Simulation summary

r²SCAN+U predicts that Ba4TiNb3O12 (barium titanium niobium oxide) in Im-3m has a mean Bader basin volume (Ba) of 21.0 Å³, a mean Bader basin volume (Ti) of 7.5 Å³, a mean Bader basin volume (Nb) of 9.7 Å³ and a mean Bader basin volume (O) of 12.5 Å³.
r2SCAN gives Cu2Cr3TiSe8 (copper chromium titanium selenide) in R-3m a mean Bader basin volume (Cu) of 14.8 Å³, a mean Bader basin volume (Cr) of 10.7 Å³, a mean Bader basin volume (Ti) of 9.7 Å³ and a mean Bader basin volume (Se) of 26.5 Å³.
r2SCAN gives Sc2CrSi2 (scandium chromium silicide) in C2/m a mean Bader basin volume (Sc) of 12.1 Å³, a mean Bader basin volume (Cr) of 15.0 Å³ and a mean Bader basin volume (Si) of 24.3 Å³.
r2SCAN predicts that intermetallic HfPd8Sn2 in C2/m has a mean Bader basin volume (Hf) of 12.6 Å³, a mean Bader basin volume (Pd) of 16.9 Å³ and a mean Bader basin volume (Sn) of 16.1 Å³.
r²SCAN+rVV10 gives K2CeYTe4 (potassium cerium yttrium telluride) in P2/m a mean Bader basin volume (K) of 22.4 Å³, a mean Bader basin volume (Ce) of 22.8 Å³, a mean Bader basin volume (Y) of 16.9 Å³ and a mean Bader basin volume (Te) of 51.6 Å³.
r2SCAN predicts that LaPd2F11 (lanthanum palladium fluoride) in I4/mcm has a mean Bader basin volume (La) of 18.1 Å³, a mean Bader basin volume (Pd) of 10.4 Å³ and a mean Bader basin volume (F) of 14.1 Å³.
r²SCAN+rVV10 predicts that La3SnO (lanthanum tin oxide) in Cmmm has a mean Bader basin volume (La) of 25.5 Å³, a mean Bader basin volume (Sn) of 41.1 Å³ and a mean Bader basin volume (O) of 12.4 Å³.
r2SCAN predicts that NiRhAs6 (nickel rhodium arsenide) in C2/m has a mean Bader basin volume (Ni) of 12.1 Å³, a mean Bader basin volume (Rh) of 17.1 Å³ and a mean Bader basin volume (As) of 19.9 Å³.